Simulation summary

## pristine W(110) compared with an amorphous Si₃N₄ surface carrying 4.3 NH₂ and 4.3 NH groups per nm², initial uptake of HfCl4 after the inhibitor thiophene (100 Pa; a full layer wherever it stays), under 10 Pa of precursor
transition-state theory on r²SCAN+rVV10 (no better than guessing on published processes) results
remark: this method missed its lab check on sticking probabilities; first steps on ideal surfaces, not a film's selectivity; one patch of a glass that a learned potential made; the limits are for a further step that takes 1 s or no time; the slab has a lower form; this approach missed its lab check on selectivity; uptake on Si3N4 may be too high; uptake on W(110) is rough
lower limit of log10 r_uptake(W(110)) − log10 r_uptake(Si₃N₄) at 150 °C: -11.1
lower limit of log10 r_uptake(W(110)) − log10 r_uptake(Si₃N₄) at 250 °C: -12.4
lower limit of log10 r_uptake(W(110)) − log10 r_uptake(Si₃N₄) at 350 °C: -13.3
upper limit of the log10 uptake-rate ratio W(110)/Si₃N₄ at 150 °C: 0.0
upper limit of the log10 uptake-rate ratio W(110)/Si₃N₄ at 250 °C: -0.1
upper limit of the log10 uptake-rate ratio W(110)/Si₃N₄ at 350 °C: -0.4